Calculated properties

Sc6In2O (Fm-3m, no. 225) was studied in r2SCAN, where its density equals 4.73 g/cm³, its energy above competing phases equals 23 meV/atom, its cohesive energy equals 4.57 eV/atom and its states at Fermi level equals 0.72 per eV per atom.

ordered Li2Ge1.5Si0.5O5 (P1, no. 1) was studied in r2SCAN, where its volume equals 12 Å³/atom.

Within r2SCAN, Mn3Zn11 (Cmmm) is found to have a magnetic moment of 0.0 μB/atom.

Ag2GaBS4 (I-4, no. 82) was studied in r2SCAN+rVV10, where its strongest Raman line above 50 cm⁻¹ equals 309 cm⁻¹, its scattering efficiency of the strongest Raman line above 50 cm⁻¹ equals 1298.1 10⁻⁹ per cm and steradian, its scattering efficiency of all the Raman lines above 50 cm⁻¹, longitudinal ones aside equals 3135.1 10⁻⁹ per cm and steradian, its share of the strongest Raman line in the spectrum's area equals 41 % and its highest vibration at Γ, without the longitudinal shift equals 612 cm⁻¹.

Ti5Zn2Al (P4/mmm) was studied in r2SCAN, where its shear modulus equals 62 GPa and its Young's modulus equals 158 GPa.

Zr5CuSn3 (P63/mcm, no. 193) was studied in r2SCAN, where its calculated band gap equals 0.0 eV.

Within r2SCAN, YNi2Al3 (P6/mmm) is found to have a volume of 16 Å³/atom.

Within G0W0 from r2SCAN, BiIn2Te3 (P-3m1, no. 164) is found to have a narrowing of the bands at the Fermi level by G0W0 from r2SCAN of -2 %, an occupied bandwidth by G0W0 from r2SCAN of 6.50 eV and a quasiparticle weight Z at the Fermi level by G0W0 from r2SCAN of 0.743.

AgTaS2 (P63mc) was studied in r2SCAN+rVV10, where its density equals 8.22 g/cm³, its energy above competing phases equals 48 meV/atom and its cohesive energy equals 5.29 eV/atom.

Within r2SCAN, ZnAlSbTe (R3m, no. 160) is found to have a volume of 29 Å³/atom.

Within r2SCAN, Cu2CdGeTeSe3 (Cm) is found to have a density of 5.75 g/cm³, an energy above competing phases of 17 meV/atom and a cohesive energy of 3.18 eV/atom.

Within r2SCAN, FeSb3O7 (P21, no. 4) is found to have a shear modulus of 55 GPa and a Young's modulus of 136 GPa.

AgReO4 (I41/a, no. 88) was studied in DD-RSH-CAM with spin-orbit coupling, where its calculated band gap equals 4.7 eV.

SrLa2O4 (Fd-3m, no. 227) was studied in HSE06, where its calculated band gap equals 5.2 eV.

Mg5In2 (Ibam) was studied in r2SCAN, where its phonon-limited resistivity at 300 K along the best direction in r2SCAN equals 14.02 μΩ cm, its ratio of the highest to the lowest resistivity by direction in r2SCAN equals 1.19, its phonon-limited resistivity at 77 K by Ziman's formula in r2SCAN equals 2.80 μΩ cm, its rise of the phonon-limited resistivity with temperature at 300 K in r2SCAN equals 0.355 % per K, its Drude lifetime of the electrons at 300 K in r2SCAN equals 11.4 fs and its plasma energy in r2SCAN equals 5.27 eV.

Hf3SiO8 (I-42m, no. 121) was studied in HSE06, where its calculated least direct gap equals 6.57 eV.

perovskite NdRhO3 (Pnma, no. 62) was studied in HSE06 (remark: 4f levels left out), where its calculated least direct gap equals 2.27 eV.

Within r2SCAN, RuBe4 (I4/m, no. 87) is found to have a spin polarisation of the current, negative for the minority spin of 0.00 %, a lowest plasma frequency of any direction of 2.43 eV, a highest plasma frequency of any direction of 3.35 eV, a resistivity times mean free path of 31.2 10⁻¹⁶ Ω m², a resistivity times mean free path, along the best axis of 25.1 10⁻¹⁶ Ω m² and a resistivity times mean free path, along the worst axis of 35.5 10⁻¹⁶ Ω m².

ordered AlAs0.5P0.5 (P-4m2, no. 115) was studied in r2SCAN, where its magnetic moment equals 0.0 μB/atom.

Th5AsS4 (Immm, no. 71) was studied in r2SCAN, where its formation energy equals -1.9 eV/atom.

Cd2Si2AsP3 (C2) was studied in r2SCAN+rVV10, where its density equals 4.30 g/cm³, its energy above competing phases equals 3 meV/atom and its cohesive energy equals 3.50 eV/atom.

Within r2SCAN, the (001) face of LaIrPO (P4/nmm, no. 129) is found to have a surface energy of 1.1 J/m2.

Within r2SCAN's bands fitted to HSE06's (with spin-orbit coupling), ordered Cd0.25Zn0.75S (Pmn21, no. 31) is found to have a band gap of the bands used, in HSE06 with spin-orbit coupling of 2.94 eV.

In experiments on SnSe2 (P-3m1), the density is 6.01 g/cm³ (trigonal) and the cohesive energy is 3.03 eV per atom (heats of formation). 1T-SnSe2 (P-3m1, no. 164) was studied in r2SCAN+rVV10, where its density equals 5.82 g/cm³, its energy above competing phases equals -67 meV/atom and its cohesive energy equals 3.40 eV/atom.